With r²SCAN+rVV10, we obtain for Tl$_2$ZrI$_2$Br$_4$ (C2/m, #12) a number of electrons in occupied 6s states per Tl atom of 2.0, a Tl 6s-band center vs. VBM (occupied states) of -3.69 eV, a number of electrons in occupied 6p states per Tl atom of 0.8, a number of electrons in occupied 4d states per Zr atom of 2.5, a number of electrons in occupied 5p states per I atom of 5.2 and an I 5p-band center vs. VBM (occupied states) of -1.13 eV.
With r²SCAN+rVV10, we obtain for Bi4Po3S3 (R3m) an average Bader volume of Bi of 25.6 Å3, an average Bader volume of Po of 41.1 Å3 and an average Bader volume of S of 28.2 Å3.